First-principles data

* MgZn2WO6 (R3), neutral Zn vacancy (3-fold site), 40-atom cell: HSE06 calculated widest gap near the Fermi level 3.112 eV, calculated gap between filled and empty levels 0.662 eV, net spin moment of the cell 2 μB, largest spin moment on one atom 0.434 μB